Simulation summary

crystal & space group & case & functional & remark & result \\
\hline
the reaction CH3CH2OH* → CH2CH2OH* + H* on Ru(0001) precovered with 2.0 CH2CHCHCH2 per nm² & - & 1.02 nm² cell & harmonic transition-state theory on r2SCAN+rVV10//rev-vdW-DF2 & the same calculation in rev-vdW-DF2 missed its lab check on clean surfaces' barriers; any barrier to entering the layer is left out & base-10 logarithm of the reaction probability per incident gas molecule at 300 °C, if not blocked by the layer -3.7 \\
Y,H-codoped polar orthorhombic ZrO$_2$ (Pca2₁) with Y on 6.25% of cation sites and H on 3.12% of anion sites & - & cell and ions relaxed to zero stress, single Zr$_{30}$Y$_2$O$_{62}$H$_2$ SQS cell & DFT (LDA) & not checked against measurements & unit-cell dimension a 5.218 Å; unit-cell edge b 5.029 Å; cell length c 5.051 Å \\
w-AlN & - & substitutional O on the N site next to substitutional O on the N site, charge -1, spin 1/2, about C1 symmetry, nucleus: Al with 4 N at 1.87 to 1.90 Å, 3.2 Å from the atom with the most spin & DD-PBE0 on HSE06 geometries & this charge is never the stable one; the isotropic part lacks core polarization & isotropic component of the aluminum-27 hyperfine interaction 28.4 MHz; axial part b of the aluminum-27 hyperfine interaction (A∥ = A$_{iso}$ + 2b) 1.49 MHz \\
Si–Ge bond oxidation by peracetic acid in water (Si(GeH$_3$)(SiH$_3$)(OH)–GeH$_3$ cluster model of SiGe) & - & microsolvated by 3 additional waters, etchant at 1 mol L⁻¹, alternative to the lowest-energy path found, oxidation in a single step & PBE0-D3(BJ)/SMD//B3LYP-D4 & this method missed its lab check; a structure keeps a stray imaginary mode; ωB97M-V's barriers for Ge and SiGe are far above those from measured etch rates & Gibbs energy of activation at 25 °C taken as the largest increase from the reactants or any preceding minimum 82.3 kJ mol⁻¹ \\
ordered Hf$_{0.5}$Zr$_{0.5}$O$_2$ & Pc & substitutional Sc on the Hf site next to an O vacancy, polar orthorhombic phase, Hf and Zr in alternate (001) planes, charge 0, spin 1/2, on the O site with 2 Hf and 1 Zr at a mean 2.11 Å, about C1 symmetry, nucleus: Sc with 6 O at 2.11 to 2.29 Å, part of the defect, 3.91 Å from the atom with the most spin & hybrid DFT (HSE06) & transition-metal guests' couplings missed their lab check & A(⁴⁵Sc) principal value of smallest magnitude 76.7 MHz; ⁴⁵Sc A-tensor principal component of intermediate magnitude 80.8 MHz; scandium-45 principal hyperfine parameter of greatest magnitude 116 MHz; core-polarization contribution to the ⁴⁵Sc isotropic hyperfine coupling constant -11.7 MHz \\
interstitial Cl in a non-crystalline In-Ga-Zn mixed oxide (In:Ga:Zn = 2:1:1 by moles of metal) & - & at a site where it rests at charge -1 as a chloride ion, with Cl bonded to Zn at 2.42 Å, In at 2.55 Å, Zn at 2.69 Å, Fermi level at the conduction band minimum, against ½Cl2 & HSE06 (relaxed in HSE06) & a learned potential made the glass; not checked against measurements; one site in one model & energy of formation for charge state -1 -0.97 eV \\
bare tetragonal SrTiO3(001), TiO2-ended & - & ordered monolayer of the alcohol C10H5F17O (R-OH → RO* + H*, R = 1H,1H,2H,2H-perfluorodecyl, H* on a surface anion), molecules packed at 1.65 per nm², 1 to a cell & rev-vdW-DF2 & - & number of gauche defects in the tails 0 per cell; ⟨N$_{bonds}$⟩ (molecule–surface) 2 per molecule; distance from the adsorbed molecule's O to the surface Ti it is bonded to 1.83 Å; distance from the adsorbed molecule's F to the surface Ti it is bonded to 2.47 Å \\
antipolar orthorhombic (Pbca) HfO$_2$ where Sr occupies 3.12% of the cation sites and the O sublattice has 1.56% compensating and 3.12% uncompensated vacancies & - & cell and ions relaxed to zero stress, single Hf$_{31}$SrO$_{61}$ SQS cell & DFT (LDA) & not checked against measurements & shortest pseudocubic lattice parameter 4.956 Å; intermediate edge length of the pseudocubic cell 5.010 Å; longest pseudocubic lattice parameter 5.189 Å \\
Cu & Fm-3m & ordered alloy with Cd on 1 of 16 Cu sites, neutral Cu15Cd cell of symmetry Im-3m, in tension along [110], other stresses relaxed & DFT (r2SCAN) & - & interatomic distance for the most elongated Cu–Cu neighbor pair under 0% tensile strain 2.506 Å; interatomic distance for the most elongated Cu–Cu neighbor pair under 1% tensile strain 2.536 Å; interatomic distance for the most elongated Cu–Cu neighbor pair under 2.5% tensile strain 2.583 Å; interatomic distance for the most elongated Cu–Cu neighbor pair under 5% tensile strain 2.664 Å; interatomic distance for the most elongated Cu–Cu neighbor pair under 6.2% tensile strain 2.706 Å; interatomic distance for the most elongated Cu–Cu neighbor pair under 7.5% tensile strain 2.751 Å \\
SiO2 on Si(111) & - & O atom (bonded to 2 Si at 1.62 to 1.66 Å with an angle of 135°; 3.5 Å from the defect's centre; 0.5 Å into the amorphous SiO2 from the interface) at a Si dangling bond (backed by three Si, a centre of the Pb family) (charge -1; 0.7 Å into the Si from the interface) in a stack & PBEsol ΔSCF on HSE06 geometries & atoms' shifts narrowly missed their lab check; one small model of the interface & ΔBE (O 1s, same atom, with defect minus without) -0.42 eV; initial-state term of ΔE$_B$(O 1s) relative to the same atom in the defect-free model -0.39 eV; contribution of final-state screening to the oxygen 1s XPS shift compared with the same atom without the defect -0.03 eV \\
amorphous multicomponent oxide with In, Ga and Zn cations in a mole ratio of 5:1:6 & - & O atom (neighbours Ga at 1.82 Å (which has 5 O), Zn at 1.94 Å (4 O), In at 2.10 Å (6 O)), melt-quench model no. 6, without defects & DFT (r2SCAN) & not checked against measurements; a learned potential made the glass & initial-state O 1s core-level shift (CLS) from the mean O binding energy in the defect-free film -0.21 eV \\
luzonite Ga3AlAs4 & P-43m & interstitial Cl, an ordered alloy & DD-RSH-CAM & - & nearest-neighbour Cl–Al distance, charge state +1 2.20 Å; nearest-neighbour Cl–Al distance, charge state -1 2.27 Å \\
amorphous Al$_2$O$_3$ on an amorphous InGaZnO$_4$ substrate & - & O vacancy with added H (charge +3; 1.6 Å into the amorphous InGaZnO4 from the interface; nearest its centre are H at 0.0 Å, O at 1.0 Å and Zn at 2.5 Å) in a stack & PBEsol on HSE06 geometries & atoms' shifts narrowly missed their lab check; one small model of the interface; includes a wider rearrangement of the stack; an unsure alignment; atoms move off their sites; the passivant doesn't stay bonded at the defect & defect-induced O 1s core-level binding energy shift (initial-state approximation, single atom at 2.9 Å from the defect centre, lower-valued of 2 groups there) 0.37 eV; defect-induced initial-state O 1s binding-energy shift for one atom 2.9 Å from the defect center (higher-valued of 2 site types at that distance) 0.60 eV; defect-induced initial-state Ga 2p CLS of a single atom at 3.1 Å from the centre of the defect 0.25 eV; defect-induced O 1s core-level binding energy shift (initial-state approximation, single atom at 3.2 Å from the defect centre, lower-valued of 2 groups there) 0.48 eV; defect-induced initial-state O 1s binding-energy shift for one atom 3.2 Å from the defect center (higher-valued of 2 site types at that distance) 0.56 eV; defect-induced initial-state Al 2p CLS of a single atom at 3.3 Å from the centre of the defect 0.52 eV \\
OH/H-terminated Si$_{0.5}$Ge$_{0.5}$(100) (OH on Si and H on Ge of each dimer, alternating sides along the row) & - & O atom (in C5H2F6O2; bonded to H and C; donating an H bond to O) of reacted hexafluoroacetylacetone (enol) (inserted into a surface Ge-Si bond), adsorbed at an areal density of 0.82/nm² & r2SCAN+rVV10 & one random arrangement of the alloy; other products may be lower & d(O–H) 0.97 Å; d(O–C) 1.34 Å; hydrogen-bond distance from the donated H to the O acceptor 1.86 Å; z coordinate relative to the highest non-hydrogen atom of the slab without adsorbate 1.8 Å \\
zinc-blende InP & - & substitutional C on the P site next to substitutional Sn on the In site, defect charge 0, point group C3v & HSE06 at r2SCAN's lattice & - & defect bond length d_C-Sn from a single-k-point calculation in the 64-site supercell 2.196 Å \\
beta-Ga$_2$O$_3$ & - & substitutional C on the O site next to substitutional Fe on the Ga site, charge +3, spin 2, on the Ga site with 6 O at a mean 2.00 Å and the O site with 3 Ga at a mean 1.87 Å, about Cs symmetry, nucleus: Ga with 5 O at 1.88 to 2.03 Å, 3.52 Å from the atom with the most spin, mean of 2 alike & hybrid DFT (HSE06) & - & ⁶⁹Ga quadrupole coupling constant 21.6 MHz; EFG asymmetry parameter η 0.42; spin-up minus spin-down electron count in the atom's Voronoi cell 0.004 electrons; local s-channel spin population (PAW-sphere projection) 0.002 electrons; local p-channel spin population (PAW-sphere projection) 0.002 electrons; integrated d spin density inside the atomic PAW sphere 0.001 electrons \\
alpha-GaN & - & substitutional Fe on the Ga site next to a F interstitial, N↑ − N↓ equivalent to 4 μB at q = 0 and 5 μB at q = -1 & HISS & the same atoms are lower as another defect; such values missed their lab check & vertical transition energy for radiative electron capture, initial charge state 0 2.43 eV; optical ionization energy (vertical) for electron detrapping from charge -1 3.75 eV; E$_{em}$ for hole capture at q = -1 (vertical, if radiative) 0.31 eV; Franck-Condon photoionization energy for hole release from charge 0 1.63 eV \\
antipolar orthorhombic (Pbca) HfO2 with Ba on 6.25% of the cation sites and compensating vacancies on 3.12% of the O sites & - & clamped to the polar phase's (001) plane at 0% biaxial strain, in its own lowest orientation, one quasi-random Hf30Ba2O62 cell & DFT (LDA) & not checked against measurements & shortest pseudocubic lattice parameter 4.973 Å; intermediate edge length of the pseudocubic cell 5.050 Å; longest pseudocubic lattice parameter 5.226 Å \\
Pt(acac)2 + SiH$_2$Cl$_2$ → Pt(SiHCl$_2$)(acac) + Hacac (gas-phase silylation) & - & Hacac: acetylacetone (enol), acac: acetylacetonate & r2SCAN-D4//ωB97X-D3(BJ) & not checked against measurements & enthalpy of the singlet transition state for step 1 of 2 relative to the separated reactants at 298 K 89.4 kJ mol⁻¹ \\
β-Si$_3$N$_4$ & P6$_3$/m & substitutional Se on the N site, charge +2, spin 1/2, on the N site with 3 Si at a mean 1.73 Å, about C3h symmetry, nucleus: N with 3 Si at 1.73 Å, 5.76 Å from the atom with the most spin, mean of 2 alike & r2SCAN on HSE06 geometries & - & C$_Q$(¹⁴N) -2.04 MHz; spin-up minus spin-down electron count in the atom's Voronoi cell 0.016 electrons \\
amorphous multicomponent oxide with In, Ga and Zn cations in a mole ratio of 1:3:6 & - & Zn atom (bonded to 5 O; 2.51 Å from the defect) at two interstitial H from a split H2 (charge 0; as one H on metal and a hydroxyl; the metals nearest to either H are Zn at 1.7 Å, Zn at 1.8 Å, Ga at 2.3 Å, Zn at 2.5 Å and In at 2.7 Å) & HSE06 on r2SCAN geometries & such values missed their lab check; a learned potential made the glass; the sign means little, as η is near 1 & QCC C_Q for Zn-67 8.8 MHz \\
amorphous In-Ga-Zn oxide (In:Ga:Zn = 1:1:4) & - & In atom (neighbours O at 2.06, 2.15, 2.23, 2.23 and 2.39 Å; H at 1.83 Å; nearest metal Zn at 3.03 Å; 1.83 Å from the defect) at interstitial H (charge -1; as H on metal; nearest metals In at 1.8 Å, In at 2.1 Å, Zn at 2.2 Å, Zn at 2.4 Å and Zn at 3.2 Å) & LAK on r2SCAN geometries & such values missed their lab check, which had only other elements; a learned potential made the glass; usually not the lowest form at this charge; the sign means little, as η is near 1 & ¹¹⁵In C_Q -291 MHz; EFG asymmetry parameter η 0.87 \\
a single Rh adatom at a B step (with a triangular microfacet) of Al(111) & - & - & transition-state theory on RPBE with r2SCAN+rVV10's prefactor & the same calculation in r2SCAN+rVV10 missed its lab check on barriers; the adatom is metastable, as it's lower once it enters or rearranges the surface; the prefactor is assumed, and may be tenfold off; only a scale, as the barrier is under 3 kT & frequency per pathway of exchange descent at the step edge at 25 °C 9.1e+11 s⁻¹; frequency per pathway of exchange descent at the step edge at 100 °C 1.2e+12 s⁻¹; frequency per pathway of exchange descent at the step edge at 250 °C 1.5e+12 s⁻¹; frequency per pathway of exchange descent at the step edge at 400 °C 1.7e+12 s⁻¹ \\
SiCl$_3$I(ads) → SiCl$_3$(ads) + I(ads) on Ti$_5$Si$_3$(0001) with mixed Si/Ti termination & - & - & harmonic transition-state theory on optB88-vdW//rev-vdW-DF2 & the same calculation in rev-vdW-DF2 missed its lab check on barriers; the program warned about an electronic state; it probably has a faster way to split & log10 of the forward rate constant in s⁻¹ at 200 °C 9.8; log10 of the forward rate constant in s⁻¹ at 300 °C 10.3; log10 of the forward rate constant in s⁻¹ at 400 °C 10.6; log10(k$_{rev}$/s⁻¹) at 300 °C, per site at unit coverages -10.2; log10 of the reaction probability per gas-surface collision at 300 °C 0.0 \\
gas-phase insertion reaction of GeH2 with RhCl3 giving Rh(GeH2Cl)Cl2 & - & - & CCSD(T)//ωB97X-D3(BJ) & the same calculation in ωB97M-V missed its lab check on activation energies; a ground state's spin is unsure; its basis overbinds saddles with such heavy atoms, so the barrier is probably too low & enthalpy of the singlet transition state for step 2 of 2 relative to the separated reactants at 298 K -321.0 kJ mol⁻¹ \\
Si(111), with one OH on each top Si atom & - & ordered monolayer of the aminosilane C22H49NSi (O-H* + R-SiMe2(NMe2) → O-SiMe2R* + HNMe2, R = octadecyl) & optB88-vdW on rev-vdW-DF2 geometries & not checked against measurements; a small difference, which magnifies errors & differential reaction energy per molecule from 2.23 to 2.61 molecules/nm² (negative = favorable) -3.2 eV; differential reaction energy per molecule from 2.61 to 3.13 molecules/nm² (negative = favorable) -0.7 eV \\
amorphous In-Ga-Zn oxide (In:Ga:Zn = 1:2:1) & - & Ga atom (neighbours O at 1.85, 1.86 and 1.87 Å; H at 1.56 Å; nearest metal In at 3.12 Å; 1.56 Å from the defect) at interstitial H (charge -1; as H on metal; nearest metals Ga at 1.6 Å, Zn at 2.6 Å, Ga at 2.8 Å, Zn at 2.9 Å and In at 3.0 Å) & DFT (r2SCAN) & not checked against measurements; a learned potential made the glass; usually not the lowest form at this charge; includes a lasting rearrangement of the glass; without the cell's charged background, about 0.2 eV higher per unit of positive charge; with the core hole its sign may differ & initial-state Ga 1s core-level shift (CLS) from the mean Ga binding energy in the defect-free film -0.46 eV; initial-state Ga 1s core-level binding energy shift relative to the same atom in the defect-free structure -0.34 eV \\
gaseous LaH(OEt)2 & - & name: diethoxohydridolanthanum & binary-encounter-Bethe (BEB) theory on Hartree-Fock orbitals with an ωB97M-V threshold & not checked against measurements & maximum total electron ionization cross section σ$_{max}$ 19.8 Å²; electron impact energy at maximum σ$_{ion}$ 76 eV \\
amorphous multicomponent oxide with In, Ga and Zn cations in a mole ratio of 3:1:1 & - & In atom (with a share of the trapped electrons; neighbours O at 2.12, 2.17 and 2.33 Å; nearest metal Zn at 2.62 Å; 2.9 Å from the defect) at interstitial H (charge -1; as a hydroxyl; nearest metals Zn at 2.5 Å, Ga at 2.7 Å, In at 2.7 Å, Zn at 2.7 Å and In at 2.9 Å) & DFT (r2SCAN) & a learned potential made the glass; it may ionize in a larger cell; metals trap two of the electrons, and in HSE06 such forms are almost never as stable as charge +1 & defect-induced increase in the s-electron population of the atom's sphere 0.23 \\
supported Sn_5 cluster on bare TiC(100) & - & lowest-energy 3D or upright configuration & r2SCAN+rVV10 & - & shortest intracluster Sn–Sn distance 2.95 Å; min. distance to a surface carbon atom 2.24 Å; net atomic charge summed over the cluster, Bader method 0.81 e; cluster net spin magnetic moment from Hirshfeld analysis 0.0 μB; cluster adhesion energy referenced to the unrelaxed gas-phase cluster in its supported shape (positive means bound) 7.58 eV \\
aqueous half-reaction [VO2F(OH)]⁻ + H2O + e⁻ ⇌ [VOF(OH)3]²⁻ & - & - & ωB97M-V/C-PCM//B3LYP-D4 with no outer waters and a literature proton hydration energy & the same calculation in ωB97M-V/SMD missed its lab check & standard electrode potential relative to the standard hydrogen electrode (SHE) -0.48 V \\
bare anatase TiO$_2$(101) surface & - & band of the Mo-O stretch of O bonded to Mo (one mode per cell) at the reacting site after the step MoO2Cl2 → MoO2Cl* + Cl*, simulation cell of 1.2 nm² & DFT-PBEsol & not checked against measurements; the product may have lower forms; rough, from few k-points & IR intensity per cell summed over both in-plane directions 63 km/mol \\